Computed values

SnZnO2 in P-4m2 was studied in GGA-PBEsol (remark: doubtful: it includes the strain energy of another functional's geometry), where its ΔHf equals -1.1 eV per atom. 3R-MoSSe in R3m was studied in GGA-PBE (remark: doubtful: it includes the strain energy of another functional's geometry), where its ΔHf equals -0.8 eV per atom. Within PET-MAD-S 1.6 (machine-learned potential), GaAl2PAs2 in Imm2 is found to have a ΔHf of -0.6 eV per atom. Within MS2, InAlP2 in P-4m2 is found to have a ΔHf of -0.5 eV per atom.